Calculated properties

scission of CH3OH* into CH3O* and H* on the (100) face of the δ phase of Ni2Si terminated by Ni (axes b < a < c) by optB88-vdW//rev-vdW-DF2 (remark: not checked against measurements) → reaction energy (each species adsorbed separately) -0.27 eV
clean TiN (100) facet, reaction Mo(PhEt)2 → Mo(PhEt)* + PhEt* (Mo(PhEt)2 = bis(ethylbenzene)molybdenum) at a full inhibitor layer of pyridine (bound by pyridine → C5H4N* + ½ H2; 4.5 per nm²), slab cell with a surface area of 1.78 nm² by rev-vdW-DF2//r2SCAN+rVV10 (remark: not checked against measurements; a structure isn't fully relaxed; from a constrained structure, not a true saddle) → transition-state energy (relative to the separated reactants) 8.08 eV, shift of the transition-state energy by the inhibitor (inhibited less uninhibited surface, each at its best site) 7.88 eV
layered hexagonal (held flat) ZnO with Mg on 4.17% of the cation sites, stress-free, one quasi-random Zn46Mg2O48 cell by r2SCAN+rVV10 (remark: not checked against measurements) → energy relative to the wurtzite phase 99.9 meV per formula unit
amorphous InGaZnO4 with a low mass density of 5.24 g cm⁻³, Ga atom (bonded to 4 O; 3.91 Å from the defect) at an O vacancy holding two H (charge +2; as one H on metal and a hydroxyl; the missing O was bonded to 2 Ga and 2 Zn; nearest metals Ga at 1.8 Å, Ga at 1.9 Å, Zn at 2.6 Å, Zn at 3.4 Å and Zn at 3.6 Å) by r²SCAN (remark: not checked against measurements; a learned potential made the glass; includes a lasting rearrangement of the glass; without the cell's charged background, about 0.2 eV higher per unit of positive charge; with the core hole its sign may differ) → initial-state Ga 1s binding-energy shift (relative to its element's mean in the defect-free film) 0.11 eV, initial-state Ga 1s binding-energy shift (relative to the same atom without the defect) 0.04 eV
monoclinic zirconia, substitutional iridium on the zirconium site, q = -1 by r²SCAN → Bader charge of Zr (one atom 3.9 Å from the defect's centre) 2.63 e, Bader charge of O (one atom 5.4 Å from the defect's centre) -1.29 e, Bader charge of O (one atom 5.5 Å from the defect's centre) -1.31 e
Zn/V co-doped zinc-blende AlN (4.17% Zn and 2.08% V, as fractions of cation sites), relaxed lattice parameters and positions (zero stress), one Al45Zn2VN48 SQS, no configurational averaging by r²SCAN (remark: not checked against measurements) → lattice constant a 4.382 Å
Ir(111) with a quarter monolayer of O adsorbed at fcc hollows in a (2×2) pattern, Cl atom (bonded to Ir of the surface) of adsorbed atomic Cl, coverage 0.98 × 10¹⁴ cm⁻² by RPBE ΔSCF on r2SCAN+rVV10 geometries (remark: not checked against measurements) → core-level Cl 2p3/2 binding-energy shift (relative to Cl bonded to H in gaseous HCl, after adding the adsorbate-free surface's work function) -4.94 eV
amorphous multicomponent oxide with In, Ga and Zn cations in a mole ratio of 4:1:1, In atom (neighbours O at 2.15, 2.15, 2.20 and 2.48 Å; nearest metal Zn at 2.93 Å; 3.68 Å from the defect) with the most spin in its sphere at an O vacancy holding one H (charge 0; as H on metal; the missing O was bonded to 3 In and 1 Zn; nearest metals Zn at 1.6 Å, In at 2.1 Å, In at 2.2 Å, In at 3.6 Å and In at 3.6 Å) by LAK on r2SCAN geometries (remark: a learned potential made the glass; this form is never the stable one in HSE06) → net s spin on the atom (in its PAW sphere) 0.160 electrons, net p spin on the atom (in its PAW sphere) 0.101 electrons, net d spin on the atom (in its PAW sphere) -0.002 electrons